First-principles data

Compound & Space group & System & Method & Remark & Result \\
\hline
Si$_{0.5}$Ge$_{0.5}$(100)-(2×1) with H-capped dimers (one H per dimer atom) and adsorbed CO$_2$ & - & molecularly adsorbed at 0.82 per nm² & ωB97M-V//r²SCAN+rVV10 & not checked against measurements; one random arrangement of the alloy & ΔE$_{ads}$ (negative means binding) -0.21 eV \\
a-Al$_2$O$_3$/a-InGaZnO$_4$ interface with a nearby oxygen vacancy & - & 3-coordinated site (all Al) in a-Al$_2$O$_3$, 4.2 Å away from interface 2, E$_F$ at the top of the a-InGaZnO$_4$ valence band, μ set by molecular O$_2$ & HSE06 & one site in one model; not converged with the cell's size; a lower structure may be missing; not checked against measurements & E$_f$ (q = +2) -3.00 eV \\
amorphous In-Ga-Zn-O (In:Ga:Zn = 2:1:2) & - & Ga atom (bonded to 4 O; to 5 O without the defect; 2.42 Å from the defect) at interstitial H (charge +1; as a hydroxyl; nearest metals Ga at 2.4 Å, In at 2.4 Å, In at 2.7 Å, Zn at 2.8 Å and Zn at 3.0 Å) & r2SCAN & such values missed their lab check; a learned potential made the glass & ⁷¹Ga QCC (C_Q) 18.6 MHz; quadrupolar asymmetry parameter η$_Q$ 0.24 \\
gas-phase dissociative electron attachment e⁻ + Si(SiMe3)Cl3 → SiCl3⁻ + SiMe3 & - & - & r²SCAN-D4//ωB97X-D3(BJ) & not checked against measurements & E$_{th}$ (thermochemical, 0 K) 0.61 eV \\
dissociative electron ionisation of an isolated PtOBr molecule into PtO⁺, atomic bromine and 2 outgoing electrons & - & - & PBE0-D3(BJ)//ωB97X-D3(BJ) & not checked against measurements; a ground state's spin is unsure & E$_{th}$ (thermochemical, 0 K) 12.68 eV \\
baddeleyite-type hafnium oxide & - & O-site P, at the O site with 3 Hf neighbors (average distance 2.08 Å), spin moment 0 μB in the +7 charge state and 1 μB in the +6 charge state & r2SCAN & it has rearranged away from the named sites; one charge is never the lowest (negative U); an unsure charge correction; this method missed its lab check & (+7/+6) defect level above the top of the valence band 2.03 eV; (+7/+6) defect level below the bottom of the conduction band 2.56 eV \\
zinc-blende gallium phosphide & F$\bar{4}$3m & Ga vacancy, charge 0, spin 3/2, about Td symmetry, nucleus: Ga with 4 P at 2.36 Å, 7.16 Å from the atom with the most spin, mean of 4 alike & DD-PBE0 on HSE06 geometries & the isotropic part lacks core polarization & ⁶⁹Ga isotropic hyperfine coupling -0.88 MHz; ⁶⁹Ga anisotropic hyperfine parameter b (A∥ = a + 2b) 0.02 MHz \\
interstitial hydrogen close to the interface of amorphous Al$_2$O$_3$ with the (001) face of In$_2$O$_3$ in the bixbyite structure & - & 7.3 Å into the bixbyite In2O3 from interface 1, bonded to 1 O at charge +1, bonded to 2 In at charge -1 & HSE06 & one site in one model; this method missed its lab check & isotropic HFCC (1H) of the atom with the largest spin population, charge state 0 1227.9 MHz \\
β-silicon nitride & - & Pt interstitial defect, charge -1, spin 1/2, about C3h symmetry, nucleus: Si with 4 N at 1.73 to 1.74 Å, 6.06 Å from the atom with the most spin, mean of 6 alike & r²SCAN on HSE06 geometries & this charge is never the stable one & atomic spin population (Voronoi partitioning) 0.000 electrons \\
cleavage of chlorine from surface-bound SiH$_2$Cl$_2$, with SiH$_2$Cl and Cl both staying adsorbed, on C54-TiSi$_2$(111) terminated by silicon & - & - & harmonic transition-state theory on optB88-vdW//rev-vdW-DF2 & the same calculation in rev-vdW-DF2 missed its lab check on barriers; only an estimate, as no saddle converged & log10(k$_f$/s⁻¹) at 200 °C 10.7; log10(k$_f$/s⁻¹) at 300 °C 11.0; log10(k$_f$/s⁻¹) at 400 °C 11.2; common logarithm of the rate constant of the back reaction in s⁻¹ per site, at 300 °C and unit coverages 8.1; base-10 logarithm of the reactive sticking coefficient at 300 °C -1.7 \\
the gas-phase dissociation SiCl2(C2H4)⁻ (rearranged) → SiCl(C2H4) + Cl⁻ & - & - & ωB97M-V//ωB97X-D3(BJ) & not checked against measurements & energy of dissociation at 0 K 1.62 eV \\
gas-phase dissociation NHEt → CH2=NH + CH3 & - & parent molecule: ethylaminyl radical & B2GP-PLYP-D3(BJ)//ωB97X-D3(BJ) & not checked against measurements & 0 K bond dissociation energy 0.84 eV \\
amorphous In-Ga-Zn oxide (In:Ga:Zn = 2:2:1) & - & Zn atom (bonded to 5 O; 2.63 Å from the defect) at interstitial H (charge +1; as a hydroxyl; nearest metals Zn at 2.5 Å, Zn at 2.6 Å, Ga at 2.7 Å, In at 2.7 Å and In at 2.9 Å) & r2SCAN & such values missed their lab check; a learned potential made the glass & C_Q(⁶⁷Zn) 15.6 MHz; quadrupolar asymmetry parameter η$_Q$ 0.62 \\
substitutional Rh at the Co site 3.8 Å below the Si-terminated CoSi$_2$(111) surface & - & - & RPBE on rescaled rev-vdW-DF2 geometries & the same calculation in rev-vdW-DF2 missed its lab check on pure metals; the thin clean slab is slightly more stable with its upper planes slid & Rh-for-Co substitutional energy E$_{subst}$ (reference states: pure solid Rh, pure ferromagnetic solid Co) -0.05 eV \\
the reaction Ta(NH)Cl2* + H* → Ta(NH)Cl* + HCl* on N-terminated ε-TaN(10-11) & - & - & harmonic transition-state theory on optB88-vdW//rev-vdW-DF2 & the same calculation in rev-vdW-DF2 missed its lab check on barriers; a lower path, on which other bonds change too, may exist; the barrier may be far too high, as the path may not begin at the reactant's lowest pose; the saddle is mainly another motion than the bond's breaking; a reactant or product has no intact minimum & log10 of the forward rate constant in s⁻¹ at 200 °C, per site at unit coverages -25.0; log10 of the forward rate constant in s⁻¹ at 300 °C, per site at unit coverages -18.1; log10 of the forward rate constant in s⁻¹ at 400 °C, per site at unit coverages -13.2 \\
InGaZnO$_4$ with an amorphous structure & - & O atom (bonded to 2 Ga and 2 Zn at 1.93 to 2.13 Å), undefected host, quenched structure no. 4 & r2SCAN & such values missed their lab check; a learned potential made the glass & C_Q (e²qQ/h) of ¹⁷O 2.80 MHz; quadrupolar asymmetry parameter η$_Q$ 0.44 \\